Calculated properties

- P at the Σ3 (112)[1-10] symmetric tilt grain boundary of bcc Mo, 1 solute atom per 0.73 nm²: PBEsol (remark: the same calculation in r2SCAN missed its lab check) segregation energy at the most stable site, relative to a substitutional site in bulk Mo (negative = favorable segregation) -0.39 eV